At the vdW-DF-C09 level, Ca2AgGaN (space group P21/m, #11) shows a density of states within about 0.2 eV of the Fermi energy of 0.323 states/eV per atom.
According to DFT (r2SCAN), a (100) slab of Ta4Nb5 (space group I4/mmm, #139) (9.8 Å slab) has a density of states within about 0.2 eV of the Fermi energy of 0.789 states/eV per atom.
At the DFT-PBEsol level, a (001) slab of Mg3Pd3Ga2 (space group Cmcm, #63) (6.5 Å slab) (remark: doubtful) shows a density of states within about 0.2 eV of the Fermi energy of 0.316 states/eV per atom.
At the hybrid DFT (HSE06) level, a (110) slab of La4Pd2Sn5 (space group C2/m, #12) (12.9 Å slab) shows a density of states within about 0.2 eV of the Fermi energy of 0.475 states/eV per atom.
According to DFT (r2SCAN), a (100) slab of V7W2Mo2 (space group C2/m, #12) (16.2 Å slab) has a density of states within about 0.2 eV of the Fermi energy of 1.036 states/eV per atom.
At the DFT (LDA) level, the (111) surface of Ni2As (space group Fm-3m) (6.2 Å film) shows a density of states within about 0.2 eV of the Fermi energy of 0.697 states/eV per atom.
At the DFT (LDA) level, the (001) surface of V3CrMn (space group Cmcm) (4.0 Å film) shows a density of states within about 0.2 eV of the Fermi energy of 1.529 states/eV per atom.
According to hybrid DFT (HSE06), TaNbSi (space group Fmmm, #69) has a density of states within about 0.2 eV of the Fermi energy of 0.427 states/eV per atom.
At the EV93 level, Cr4N (space group Fdd2, #43) shows a density of states within about 0.2 eV of the Fermi energy of 1.065 states/eV per atom.
At the rVV10+SOC level, a (110) slab of FePt2Zn (space group P4/mmm, #123) (5.9 Å slab) shows a density of states within about 0.2 eV of the Fermi energy of 0.761 states/eV per atom, a maximum local spin moment of 3.076 Bohr magnetons and a maximum absolute m_orb over all atomic sites of 0.072 Bohr magnetons.
At the OFR2 level, Hf2WTiC4 (space group R3m, #160) shows a density of states within about 0.2 eV of the Fermi energy of 0.238 states/eV per atom.
According to N12, a (100) slab of Y2RhAl4Ge2 (space group I4/mmm, #139) (8.3 Å slab) has a density of states within about 0.2 eV of the Fermi energy of 0.524 states/eV per atom.
According to r²SCAN+SOC, a (110) slab of Mg4La5Al (space group P4/mmm, #123) (10.9 Å slab) has a density of states within about 0.2 eV of the Fermi energy of 0.946 states/eV per atom.
According to r²SCAN+SOC, a (001) slab of AuSn2 (space group C2/c, #15) (6.4 Å slab) (remark: doubtful) has a density of states within about 0.2 eV of the Fermi energy of 0.534 states/eV per atom.
At the DFT (r2SCAN) level, the (001) surface of Au2Ga5 (space group C2/c) (4.9 Å film) (remark: doubtful) shows a density of states within about 0.2 eV of the Fermi energy of 0.378 states/eV per atom.
At the MS-PBEl level, the (100) surface of Zr2TaGe2 (space group P4/mbm) (10.4 Å film) shows a density of states within about 0.2 eV of the Fermi energy of 0.808 states/eV per atom.
According to optPBE-vdW, a (10-10) slab of Sc2Rh4ZnSn (space group R-3m, #166) (6.4 Å slab) has a density of states within about 0.2 eV of the Fermi energy of 0.495 states/eV per atom.
At the v2-sregTM level, the (100) surface of ScGeTe (space group P4/nmm) (17.2 Å film) shows a density of states within about 0.2 eV of the Fermi energy of 0.471 states/eV per atom.
According to DFT-PBEsol, a (001) slab of Pt2Au2Cu3 (space group P-1, #2) (12.3 Å slab) has a density of states within about 0.2 eV of the Fermi energy of 0.475 states/eV per atom.
According to r²SCAN+D3(BJ)-ATM, the (100) surface of CaCuSn (space group P4/nmm) (4.4 Å film) (remark: doubtful) has a density of states within about 0.2 eV of the Fermi energy of 0.553 states/eV per atom.
According to HISS, a (100) slab of Zr2AgAl2 (space group P4/mbm, #127) (6.6 Å slab) has a density of states within about 0.2 eV of the Fermi energy of 0.780 states/eV per atom.
At the HSE12 level, a (001) slab of Co2Pd3Ni4 (space group C2/m, #12) (11.0 Å slab) shows a density of states within about 0.2 eV of the Fermi energy of 0.242 states/eV per atom, a degree of spin polarisation around EF of -13.13 % and a maximum local spin moment of 2.519 Bohr magnetons.
According to SOGGA, Pd5Cu4 (space group I4/mmm) has a density of states within about 0.2 eV of the Fermi energy of 0.826 states/eV per atom.
According to DFT (LDA), a (110) slab of Ag8Ga (space group I4/mmm, #139) (12.1 Å slab) has a density of states within about 0.2 eV of the Fermi energy of 0.308 states/eV per atom.
According to hybrid DFT (HSE06), the (010) surface of Ba2Au6AgZn (space group C2/m) (13.8 Å film) has a density of states within about 0.2 eV of the Fermi energy of 0.264 states/eV per atom.
At the HISS+SOC level, a (101) slab of Nb2Co (space group I4/mcm, #140) (7.7 Å slab) shows a density of states within about 0.2 eV of the Fermi energy of 0.658 states/eV per atom.
According to DFT-PBEsol, the (101) surface of Y8InSe4 (space group I4/m) (11.3 Å film) has a density of states within about 0.2 eV of the Fermi energy of 0.885 states/eV per atom.
At the hybrid DFT (HSE06) level, a (001) film of Y2PtSi (about 7 Å thick (on the ordered crystal's own axes), with Lu for the outermost Y) shows a density of states within about 0.2 eV of the Fermi energy of 0.240 states/eV per atom.
At the hybrid DFT (HSE06) level, the (100) surface of ZrNi5B2 (space group Immm) (8.4 Å film) shows a density of states within about 0.2 eV of the Fermi energy of 0.274 states/eV per atom.
At the DFT-PBEsol level, the (100) surface of BaCoSi (space group P4/nmm) (7.8 Å film) shows a density of states within about 0.2 eV of the Fermi energy of 0.751 states/eV per atom and a maximum local spin moment of 0.000 Bohr magnetons.
At the DFT (r2SCAN) level, a (100) thin film of Mg2Ag2In (film thickness ~8 Å, plane indexed on the ordered lattice) shows a density of states within about 0.2 eV of the Fermi energy of 0.375 states/eV per atom.
According to MS-PBEl, a (0001) slab of Li2ZnSi (space group P63/mmc, #194) (16.3 Å slab) has a density of states within about 0.2 eV of the Fermi energy of 0.091 states/eV per atom.